We ran HSE06 hybrid DFT on CaFe2O4-type magnesium aluminate and found that its calculated band gap is 7.18 eV.